C-substituted AlAs (F-43m, 3.12% C occupancy on the Al site, 6.8×10²⁰ cm⁻³), without spin-orbit coupling, periodic arrangement of neutral dopant atoms, undoped bulk r2SCAN cell dimensions
functional: HSE06 on r²SCAN geometries
remark: not checked against measurements
projection of the CBM state onto C: 3.8 %
CB edge exchange splitting (minority spin minus majority spin): 0.042 eV